First-principles data

formula, method, theoretical Eg(bottom layer) [eV], theoretical Eg(top layer) [eV]
monolayer InSe stacked on monolayer WSTe, HSE06 with r2SCAN's spin-orbit shift, 1.649, 2.388
WTe2 on WS2, HSE06 with r2SCAN's spin-orbit shift, 2.044, 1.139
monolayer MoₓW₁₋ₓTe₂ (x = 0.25) stacked on monolayer WSe₂, HSE06 with r2SCAN's spin-orbit shift, 1.720, 1.223
Mo0.25W0.75Te2 on PtSe2, HSE06 with r2SCAN's spin-orbit shift, 1.741, 1.223
monolayer In2Se3-tet stacked on monolayer PtSeTe, HSE06 with r2SCAN's spin-orbit shift, 1.131, 1.504
monolayer In2Se3-oct stacked on monolayer GeI₂, HSE06 with r2SCAN's spin-orbit shift, 2.665, 1.504
monolayer SnS₂ stacked on monolayer In2Se3-oct, HSE06 with r2SCAN's spin-orbit shift, 1.504, 2.457
monolayer arsenene stacked on monolayer SnS₂, HSE06 with r2SCAN's spin-orbit shift, 2.457, 2.117
CdPSe3 on GeSe, HSE06 with r2SCAN's spin-orbit shift, 1.819, 2.368